DFT results

Crystal & Space group & System & Functional & Formation energy per atom [eV atom⁻¹] & expt. \\
\hline
BiSe & I4/mmm & - & vdW-DF3-opt2 & -0.21 & BiSe (P-3m1): formation enthalpy = -48.1 kJ/mol (298.15 K, direct synthesis calorimetry) \\
triclinic CrW$_2$Mo$_2$O$_{15}$ & P-1, no. 2 & - & r²SCAN+rVV10 & -2.09 & - \\
Ti2VC3 & P63/mmc & - & DFT-PBEsol & -0.76 & - \\
cubic Rb$_3$Zn$_4$InF$_{12}$ & Im-3m, no. 229 & - & r²SCAN+rVV10 & -2.72 & - \\
orthorhombic TiGa$_2$Al$_2$ & Cmcm, no. 63 & - & DFT (r2SCAN) & -0.25 & - \\
trigonal BaSr$_2$Mg$_6$N$_6$ & P-31m, no. 162 & - & r²SCAN+rVV10 & -0.88 & - \\
tetragonal BeGeB$_2$N$_4$ & I-4, no. 82 & - & DFT (r2SCAN) & -0.93 & - \\
rhombohedral Mg$_2$TiB$_4$ & R-3m, no. 166 & - & DFT (r2SCAN) & -0.53 & - \\
hexagonal Ca$_2$PdC$_6$ & P-6m2, no. 187 & - & DFT (r2SCAN) & -0.16 & - \\
triclinic Cu$_5$AuGe$_5$BO$_{18}$ & P1, no. 1 & - & r²SCANh & -1.35 & - \\
orthorhombic Pt$_{10}$Zn$_6$B & Imm2, no. 44 & treated as non-magnetic & DFT (r2SCAN) & -0.49 & - \\
orthorhombic CaYGaO$_4$ & Pnma, no. 62 & - & hybrid DFT (HSE06) & -2.83 & - \\
Hf2ZrC3 & Immm & - & DFT (r2SCAN) & -1.05 & - \\
orthorhombic HfCu$_6$Al$_6$ & Immm, no. 71 & - & DFT (r2SCAN) & -0.34 & - \\
monoclinic GeAsS$_3$Cl & C2/m, no. 12 & - & HSE06+D3 & -0.40 & - \\
tetragonal Cu$_2$MoO$_6$ & P4$_2$/mnm, no. 136 & - & r²SCAN+U & -1.12 & - \\
hexagonal PbZr$_3$N$_2$ & P-6m2, no. 187 & - & DFT (r2SCAN) & -1.26 & - \\
rhombohedral NaVN$_2$ & R32, no. 155 & - & DFT (r2SCAN) & -0.82 & - \\
Be7C2N2 & P-4m2 & - & DFT (r2SCAN) & -0.67 & - \\
RHO-type zeolite SiO$_2$ & - & - & BEEF-vdW & -2.75 & SiO2 (α-tridymite): formation enthalpy = -909.06 kJ/mol (298 K) \\
Th3Ni3Sb4 & I-43d & - & r²SCAN+rVV10 & -1.01 & - \\
orthorhombic CoMnO$_4$ & Pmc2$_1$, no. 26 & - & r²SCAN+U+rVV10 & -1.28 & - \\
tetragonal YCu$_3$O$_6$ & I4$_1$/a, no. 88 & - & HSEsol & -1.25 & - \\
tetragonal InO & I4/mmm, no. 139 & - & DFT (r2SCAN) & -1.55 & - \\
half-Heusler HfNiSn & F-43m, no. 216 & - & DFT (r2SCAN) & -0.68 & - \\
tetragonal ThSbSe & P4/nmm, no. 129 & - & DFT (r2SCAN) & -1.45 & - \\
hexagonal ScRhGe & P-62m, no. 189 & - & DFT (r2SCAN) & -0.96 & - \\
monoclinic Mg$_5$HfNb$_5$O$_{18}$(BO$_3$) & Cc, no. 9 & treated as non-magnetic & r²SCANh & -2.98 & - \\
rhombohedral PbSb$_2$Te$_4$ & R-3m, no. 166 & - & r²SCAN+rVV10 & -0.23 & - \\
tetragonal CsCuWS$_4$ & I-4, no. 82 & - & HSE06+D3 & -0.79 & - \\
triclinic Ga$_{24}$NbB$_7$N$_{32}$ & P1, no. 1 & - & hybrid DFT (HSE06) & -0.52 & - \\
monoclinic PdPtSi$_2$ & P2$_1$/m, no. 11 & - & DFT (r2SCAN) & -0.61 & - \\